When rhombohedral Ca2AuO2Cl (space group R-3m) is calculated with r2SCAN, the bulk modulus is 66 GPa. We ran r2SCAN on sulvanite Cu3NbTe4 and found that its bulk modulus is 34 GPa. We ran r2SCAN+U on monoclinic Y2MoO6 and found that its bulk modulus is 127 GPa. When rhombohedral (C2H6)(S12) (space group R-3m) is calculated with r2SCAN+rVV10, the bulk modulus is 11 GPa.